First-principles data

trigonal CsKBiF6 in P3m1 by hybrid DFT (HSE06) (remark: doubtful: the cell and its end members may not have kept one structure) → mixing energy relative to Cs2BiF6 and K2BiF6 in the P-3m1 structure 12.11 meV per atom